Relaxed structures from a DFT study of amorphous Ti60Si15N25; melt-quenched

They can include metastable forms, forms that only their symmetry keeps from distorting, and reference structures, such as a clean host or a free molecule. Many lattices were held, and may come from another functional. Learned potentials proposed many of the starting structures, and made any amorphous part.

A cell of the glass (35 N, 21 Si and 84 Ti atoms), relaxed in PBEsol with its volume free:
140
Lattice="12.1979 0 0 0 12.1979 0 0 0 12.1979" pbc="T T T"
Ti 0.001 0.691 0.077
N 11.476 2.595 0.295
Ti 5.642 8.382 0.254
Ti 0.869 10.11 0.329
N 2.12 1.018 0.431
Si 4.357 3.476 0.406
Ti 6.858 2.108 0.549
N 11.221 11.151 0.674
Ti 0.778 7.243 0.814
Ti 6.712 4.802 0.908
Ti 9.83 6.775 0.889
Ti 9.18 11.973 0.905
Ti 11.556 4.484 1.034
N 2.189 8.66 1.032
Ti 4.204 0.968 1.105
N 5.271 6.449 1.198
Ti 10.702 9.238 1.302
Ti 3.688 10.039 1.303
Ti 1.896 2.741 1.615
Ti 3.513 7.393 1.952
Ti 7.312 9.927 1.998
Ti 2.017 11.988 2.008
Ti 10.907 1.98 2.086
Si 6.691 0.225 2.307
N 7.317 3.47 2.319
Si 1.524 5.237 2.342
Ti 6.871 7.048 2.395
Ti 9.265 4.406 2.466
Ti 4.253 5.108 2.456
N 9.872 0.419 2.793
Ti 11.64 11.378 2.772
Ti 5.45 2.66 2.966
Ti 11.405 6.749 3.03
Si 9.144 8.276 3.008
Si 5.307 8.94 2.954
Ti 1.255 9.163 3.009
Ti 8.324 1.961 3.219
N 2.837 10.517 3.2
Si 3.156 1.53 3.465
Ti 9.044 10.996 3.543
Ti 4.627 11.54 3.496
Si 0.714 1.42 3.644
N 10.097 3.022 3.67
Ti 11.913 3.895 3.811
Ti 7.043 4.862 3.918
Ti 2.045 6.776 4.383
N 0.268 10.278 4.417
Ti 2.386 3.878 4.495
N 7.034 6.888 4.451
N 0.251 7.68 4.497
Ti 5.07 6.801 4.606
Ti 10.294 1.135 4.731
Ti 7.244 8.962 4.728
Ti 3.56 9.206 4.674
Ti 10.766 8.876 4.795
Ti 2.056 11.533 4.77
Si 4.836 4.231 4.949
Ti 8.924 6.499 5.041
Ti 7.034 0.244 5.064
N 8.432 1.809 5.363
Ti 4.325 1.729 5.629
Ti 9.651 3.577 5.553
N 8.071 4.742 5.689
Ti 11.581 11.264 5.833
Ti 6.958 3.034 5.872
Ti 11.632 6.396 5.876
Ti 1.058 9.019 5.929
Si 9.073 11.001 5.985
Ti 1.473 1.843 6.07
N 2.673 10.206 6.238
N 10.044 7.654 6.34
N 2.941 0.51 6.401
Si 12.079 3.911 6.362
Si 3.518 7.254 6.538
Ti 4.424 11.329 6.456
N 7.437 9.167 6.654
Si 3.304 3.57 7.078
Ti 1.715 5.607 7.146
Ti 5.765 8.227 7.193
Ti 8.704 1.088 7.297
Si 6 0.982 7.403
Ti 1.539 11.565 7.435
Ti 5.3 5.305 7.487
N 0.125 10.051 7.544
Ti 11.36 1.672 7.601
N 6.852 6.585 7.595
Ti 8.526 7.879 7.649
Ti 6.991 10.813 7.64
Ti 8.188 5.072 7.673
N 0.169 6.732 7.781
Ti 11.253 8.379 7.871
N 1.128 1.288 8.025
Ti 3.272 9.442 8.003
N 5.139 10.053 7.97
Ti 10.63 11.042 8.222
Ti 3.254 1.27 8.39
Si 7.093 2.936 8.366
Ti 1.147 3.235 8.513
Ti 10.902 5.304 8.479
N 9.773 9.303 8.896
Si 9.589 3.016 8.989
N 9.01 6.316 9.057
Ti 3.834 7.041 9.137
N 2.527 11.374 9.256
N 2.302 8.416 9.364
Ti 4.72 11.531 9.353
Ti 3.252 4.486 9.501
N 5.078 5.329 9.547
Ti 1.074 6.823 9.635
Ti 1.035 9.917 9.583
Ti 0.651 0.458 9.742
Ti 6.663 6.644 9.653
Si 10.224 0.761 9.803
Ti 5.753 9.329 9.828
Ti 8.502 10.519 9.809
N 6.667 11.208 9.802
Ti 7.277 0.93 9.906
Ti 9.458 7.81 10.308
N 1.506 3.809 10.362
Ti 6.161 3.887 10.481
Ti 11.774 3.288 10.657
Ti 8.915 4.951 10.744
N 5.02 7.681 10.678
Si 4.93 1.53 10.845
N 2.696 6.258 10.757
Ti 10.8 10.637 10.948
Ti 2.459 2.249 11.129
Si 11.376 5.865 11.141
Si 11.799 8.355 11.151
Ti 3.084 8.548 11.25
Ti 2.867 11.652 11.341
N 4.529 10.148 11.515
Ti 4.546 5.953 11.601
N 7.801 3.575 11.693
N 7.907 0.725 11.802
Ti 9.352 2.255 11.781
Ti 6.289 11.432 11.919
Ti 1.965 4.871 11.988
Si 7.695 6.948 11.968
Si 8.376 9.441 12.033

A cell of the glass (35 N, 21 Si and 84 Ti atoms), relaxed in PBEsol with its volume free:
140
Lattice="12.1938 0 0 0 12.1938 0 0 0 12.1938" pbc="T T T"
Ti 12.185 0.656 0.063
Ti 5.639 8.377 0.253
Ti 0.863 10.088 0.329
N 2.114 0.985 0.413
N 11.639 2.593 0.367
Si 4.358 3.477 0.367
Ti 6.853 2.114 0.54
N 11.208 11.12 0.66
Ti 0.782 7.226 0.824
Ti 6.721 4.809 0.909
Ti 9.833 6.744 0.899
Ti 9.18 11.97 0.89
Ti 11.526 4.5 1.049
N 2.188 8.647 1.042
Ti 4.183 0.986 1.093
N 5.277 6.438 1.201
Ti 10.673 9.221 1.28
Ti 3.683 10.03 1.306
Ti 1.643 2.691 1.54
Ti 3.522 7.38 1.953
Ti 7.318 9.915 1.986
Ti 2.003 11.973 2.003
Ti 10.906 1.969 2.098
Si 6.687 0.223 2.293
N 7.317 3.473 2.316
Si 1.51 5.21 2.34
Ti 4.248 5.084 2.445
Ti 6.868 7.049 2.398
Ti 9.264 4.39 2.473
N 9.864 0.404 2.786
Ti 11.629 11.36 2.761
Ti 5.476 2.647 2.979
Ti 11.402 6.743 3.04
Si 9.14 8.268 3.01
Si 5.308 8.944 2.952
Ti 1.257 9.155 3.007
Ti 8.32 1.956 3.211
N 2.835 10.518 3.195
Si 3.123 1.573 3.42
Ti 9.036 10.985 3.541
Ti 4.607 11.569 3.477
Si 0.695 1.395 3.659
N 10.093 3.009 3.685
Ti 11.9 3.891 3.829
Ti 7.044 4.863 3.919
Ti 2.047 6.768 4.375
N 0.265 10.271 4.411
Ti 2.37 3.897 4.516
N 7.033 6.889 4.456
N 0.254 7.676 4.496
Ti 5.07 6.8 4.599
Ti 10.271 1.116 4.728
Ti 7.24 8.961 4.731
Ti 3.563 9.209 4.67
Ti 10.764 8.868 4.796
Ti 2.054 11.531 4.762
Si 4.834 4.229 4.943
Ti 8.923 6.501 5.047
Ti 7.018 0.25 5.054
N 8.422 1.804 5.361
Ti 4.312 1.721 5.597
Ti 9.648 3.567 5.566
N 8.074 4.743 5.691
Ti 11.567 11.249 5.823
Ti 6.953 3.034 5.867
Ti 11.632 6.397 5.885
Ti 1.062 9.013 5.926
Si 9.052 10.981 5.988
Ti 1.471 1.852 6.065
N 2.673 10.206 6.233
N 10.044 7.655 6.345
N 2.933 0.513 6.386
Si 12.074 3.916 6.372
Si 3.524 7.258 6.533
Ti 4.418 11.331 6.454
N 7.446 9.186 6.658
Si 3.316 3.571 7.077
Ti 1.724 5.608 7.15
Ti 5.77 8.239 7.194
Ti 8.701 1.082 7.295
Si 5.982 0.996 7.393
Ti 1.534 11.559 7.424
Ti 5.307 5.32 7.485
N 0.126 10.047 7.537
Ti 11.354 1.674 7.602
N 6.861 6.598 7.599
Ti 6.98 10.828 7.64
Ti 8.195 5.082 7.677
Ti 8.528 7.892 7.656
N 0.175 6.731 7.785
Ti 11.256 8.381 7.878
N 1.128 1.288 8.012
Ti 3.27 9.444 8.003
N 5.134 10.057 7.972
Ti 10.637 11.053 8.222
Ti 3.253 1.277 8.367
Si 7.097 2.939 8.355
Ti 1.148 3.233 8.515
Ti 10.913 5.293 8.484
N 9.784 9.316 8.91
Si 9.589 3.011 8.995
N 9.029 6.319 9.059
Ti 3.835 7.038 9.131
N 2.523 11.363 9.245
Ti 4.71 11.549 9.341
N 2.304 8.412 9.363
Ti 3.265 4.477 9.503
N 5.086 5.335 9.543
Ti 1.082 6.816 9.636
Ti 1.034 9.91 9.582
Ti 0.665 0.454 9.726
Ti 6.661 6.658 9.656
Si 10.241 0.766 9.84
Ti 5.752 9.345 9.834
Ti 8.495 10.545 9.79
N 6.654 11.229 9.794
Ti 7.284 0.95 9.907
Ti 9.459 7.817 10.311
N 1.519 3.806 10.356
Ti 6.188 3.906 10.469
Ti 11.791 3.267 10.683
N 5.018 7.684 10.669
Si 4.93 1.56 10.83
Ti 8.938 4.958 10.757
N 2.702 6.251 10.756
Ti 10.781 10.588 10.924
Ti 2.454 2.229 11.113
Si 11.39 5.852 11.139
Si 11.801 8.331 11.151
Ti 3.08 8.532 11.253
Ti 2.86 11.619 11.335
N 4.522 10.138 11.519
Ti 4.55 5.947 11.596
N 7.803 3.582 11.683
N 7.914 0.743 11.796
Ti 9.377 2.301 11.835
Ti 6.276 11.435 11.909
Ti 1.975 4.856 11.985
Si 7.7 6.959 11.968
Si 8.348 9.464 12.002

A cell of the glass (35 N, 21 Si and 84 Ti atoms), relaxed in PBEsol with its volume free:
140
Lattice="12.2383 0 0 0 12.2383 0 0 0 12.2383" pbc="T T T"
Ti 2.678 0.952 0.004
N 0.017 6.872 0.068
Ti 8.385 9.208 0.052
Si 7.583 3.848 0.324
Si 10.741 9.87 0.26
Ti 7.248 11.704 0.333
Ti 12.19 11.873 0.297
N 10.947 1.243 0.543
Ti 4.176 6.974 0.524
Ti 6.811 6.368 0.766
Ti 10.423 7.315 0.812
Ti 12.154 4.79 0.87
Ti 5.54 1.73 1.009
Ti 3.217 10.228 0.956
Ti 9.736 2.71 1.145
Ti 5.904 9.295 1.128
N 1.49 3.464 1.431
Ti 9.695 12.088 1.424
N 5.059 5.265 1.604
Ti 1.255 7.273 1.611
Ti 2.873 4.937 1.676
Si 0.768 9.726 1.718
Ti 0.138 1.953 1.828
Si 1.629 12.044 2.181
N 6.067 7.685 2.255
Si 7.792 1.458 2.387
Ti 9.022 5.347 2.4
N 3.094 6.854 2.417
Si 8.038 10.194 2.4
Ti 6.343 4.003 2.507
N 4.591 9.983 2.551
N 9.937 7.226 2.714
Ti 5.698 11.608 2.722
N 4.835 2.712 2.793
Ti 8.003 7.717 2.848
Ti 10.537 9.344 2.778
Ti 3.539 1.31 2.972
Si 10.978 3.914 3.032
Si 11.537 11.804 3.124
Ti 4.981 6.361 3.248
Ti 3.277 8.665 3.213
Ti 1.232 3.662 3.616
N 7.415 5.258 3.768
Ti 11.419 6.544 3.794
Ti 5.91 9.097 3.984
N 4.726 0.203 4.195
Ti 10.478 1.696 4.224
Ti 6.069 1.804 4.229
Ti 8.347 11.914 4.179
Ti 8.344 3.383 4.295
Ti 2.415 6.233 4.325
Ti 1.09 10.125 4.284
Ti 3.849 3.699 4.371
Ti 0.973 0.843 4.492
N 2.487 2.13 4.483
N 7.508 8.041 4.782
N 4.343 5.73 5.036
N 2.505 8.382 5.011
Ti 9.015 9.276 5.074
Si 11.46 8.815 5.154
N 2.164 4.452 5.307
Ti 6.122 4.69 5.331
N 2.082 11.58 5.324
Ti 8.22 6.263 5.421
Ti 10.369 4.494 5.464
Ti 10.656 11.517 5.591
Ti 3.539 0.755 5.653
Ti 5.782 11.434 5.684
N 9.618 2.7 5.85
N 6.93 2.856 5.758
Ti 4.305 7.59 5.887
Ti 3.182 10.084 5.974
N 5.126 9.524 6.062
Ti 0.498 4.985 6.166
Ti 8.216 1.358 6.32
Ti 1.257 7.708 6.434
Ti 2.112 2.774 6.536
Ti 6.887 8.73 6.59
Si 8.083 11.077 6.708
Ti 3.488 5.148 6.81
Ti 10.67 7.083 6.804
N 5.051 0.503 7.034
Ti 5.292 2.506 6.991
N 9.399 5.527 7.022
Ti 1.044 12.074 7.019
Ti 10.932 1.733 7.069
Ti 8.222 3.898 7.139
Ti 11.562 9.824 7.473
N 0.046 6.2 7.625
N 11.318 11.909 7.576
Si 9.147 9.127 7.749
Si 5.895 4.913 7.964
Ti 6.554 0.219 8.337
Si 2.939 7.361 8.336
Ti 4.689 9.335 8.314
Si 0.338 2.996 8.357
Ti 10.79 4.74 8.381
Si 6.137 7.297 8.469
Ti 3.827 11.969 8.463
Ti 8.588 6.654 8.583
Ti 1.847 9.752 8.565
Ti 9.541 11.973 8.581
Ti 1.5 5.209 8.719
Si 3.482 3.456 8.807
N 1.761 11.765 8.804
Si 9.341 2.393 9.025
Si 6.858 2.722 9.001
Ti 0.27 7.625 8.982
N 5.565 10.963 9.102
N 12.155 9.56 9.432
Ti 7.344 9.986 9.511
Ti 1.915 1.434 9.564
Ti 12.029 11.554 9.576
Ti 4.201 5.801 9.968
Ti 10.223 9.084 10.025
Ti 6.986 5.097 10.25
N 3.58 0.368 10.455
Ti 4.845 1.843 10.469
Si 0.004 4.181 10.557
Ti 11.151 6.467 10.649
Ti 3.113 8.578 10.651
Ti 2.183 11.198 10.738
Ti 11.333 1.813 10.919
Ti 6.023 8.092 10.896
N 0.81 0.563 11.022
Ti 5.044 11.102 11.021
Ti 7.875 1.701 11.088
Ti 9.624 4.434 11.127
Si 8.666 6.986 11.118
Si 9.473 11.444 11.052
Ti 1.665 6.235 11.313
N 5.643 6.166 11.364
Ti 0.536 8.898 11.421
N 6.142 0.679 11.499
N 6.742 9.991 11.506
Ti 2.337 3.556 11.582
N 3.291 5.278 11.869
N 4.422 8.989 12.035
Ti 5.039 4.285 12.139
N 4.027 2.525 12.193

A cell of the glass (35 N, 21 Si and 84 Ti atoms), relaxed in PBEsol with its volume free:
140
Lattice="12.2323 0 0 0 12.2323 0 0 0 12.2323" pbc="T T T"
N 4.067 5.802 0.063
Ti 7.566 8.642 0.079
Ti 10.824 0.096 0.215
N 4.052 0.924 0.238
Ti 11.909 2.485 0.259
Ti 2.228 12.067 0.347
Ti 5.861 2.124 0.416
N 5.992 4.357 0.364
Ti 9.715 9.911 0.527
N 8.006 2.889 0.588
Ti 6.085 6.397 0.563
Si 1.196 7.987 0.575
N 6.37 10.072 0.925
Ti 8.919 6.378 1.084
Ti 3.522 7.343 1.124
Ti 0.128 10.208 1.232
Ti 4.928 11.613 1.198
N 9.059 11.703 1.242
Ti 9.725 3.884 1.306
N 6.615 0.506 1.499
N 10.913 5.602 1.675
Ti 11.24 7.628 1.738
Ti 8.456 1.351 1.807
Ti 3.292 2.215 1.764
Ti 4.462 4.684 1.784
Ti 3.017 9.724 1.762
N 7.381 7.437 1.898
Ti 7.033 3.909 2.035
N 2.513 4.216 2.006
Si 0.46 0.466 2.097
Ti 0.459 4.473 2.107
N 5.189 2.848 2.224
Ti 5.77 8.564 2.343
N 10.68 9.554 2.299
Ti 7.393 10.981 2.407
N 8.637 4.868 2.787
Ti 8.864 8.607 2.814
Ti 11.045 2.178 2.926
Ti 10.171 11.614 2.939
Ti 5.853 1.304 3.217
Ti 1.388 7.876 3.31
Ti 2.967 0.246 3.428
N 9.396 1.366 3.53
Si 3.905 6.919 3.486
Si 4.872 10.678 3.477
Ti 10.332 5.726 3.609
Ti 7.567 6.278 3.705
Si 1.532 10.438 3.699
Si 1.316 2.229 3.781
Ti 2.644 4.417 4.059
Ti 8.735 3.286 4.162
Ti 11.376 9.485 4.178
Si 0.531 5.634 4.432
Si 8.483 10.529 4.566
Ti 0.253 0.133 4.772
Ti 6.824 8.708 4.884
N 6.5 1.497 5.052
Ti 8.63 0.729 5.205
Ti 11.721 3.392 5.167
Si 9.248 7.653 5.293
Ti 4.103 9.047 5.272
Ti 5.322 6.06 5.37
Ti 5.955 11.645 5.429
Ti 2.471 6.86 5.63
Si 10.454 11.281 5.64
Ti 11.81 7.512 5.724
Ti 4.543 2.135 5.816
Si 1.453 9.185 5.8
Ti 2.738 11.693 5.98
Si 7.55 4.658 6.192
N 5.639 7.881 6.297
Ti 1.608 2.165 6.376
Si 3.496 4.49 6.468
Ti 10.165 5.398 6.593
N 4.457 10.7 6.61
Si 9.538 2.758 6.694
N 0.915 0.132 6.77
Ti 7.054 2.142 6.821
N 3.199 1.172 7.005
Ti 0.892 5.151 6.969
Ti 8.754 9.964 6.999
Ti 7.434 7.021 7.082
Ti 11.348 0.833 7.209
Ti 5.955 9.553 7.418
N 2.434 6.464 7.514
N 11.754 6.62 7.47
Ti 12.174 10.524 7.515
Si 7.227 11.892 7.46
N 5.366 2.422 7.712
Ti 4.341 7.207 7.738
Ti 4.757 0.168 7.818
Si 11.658 3.321 7.837
Ti 3.04 9.905 7.901
Ti 5.637 4.513 8.043
Ti 10.38 7.99 8.107
Ti 1.129 7.839 8.232
Ti 3.501 2.716 8.462
Ti 2.079 0.241 8.592
Ti 8.928 0.74 8.742
Ti 8.436 4.06 8.762
N 10.887 11.885 8.85
Si 8.048 8.593 8.951
N 1.414 10.213 9.016
Ti 2.788 5.331 9.062
Ti 11.536 5.68 9.199
N 4.703 5.931 9.325
N 4.047 1.025 9.536
Ti 6.175 1.936 9.597
Si 4.771 9.209 9.576
N 6.699 4.119 9.741
Ti 7 10.885 9.74
Ti 11.092 1.613 9.798
Ti 9.829 10.41 9.846
Ti 6.388 6.953 9.948
Ti 0.834 3.669 10.189
Ti 0.151 11.174 10.216
N 2.927 3.778 10.261
N 7.637 0.587 10.366
Ti 9.311 6.687 10.434
Si 1.248 6.755 10.575
Si 10.184 4.024 10.73
Ti 4.376 11.703 10.684
Si 1.013 1.15 10.829
Ti 4.9 4.457 10.846
Ti 3.803 7.085 10.769
Ti 2.335 9.55 10.857
Ti 11.561 8.43 11.025
Ti 3.356 2.042 11.053
N 8.352 10.133 11.161
Ti 8.793 1.92 11.254
Ti 7.629 4.464 11.486
N 7.656 6.572 11.55
N 11.191 10.43 11.568
Ti 11.551 5.686 12.02
Ti 5.011 9.24 11.997
N 10.217 7.527 12.118
Ti 7.48 11.652 12.115
N 0.566 4.166 12.221
Ti 2.443 4.586 12.211
N 3.545 10.576 12.224
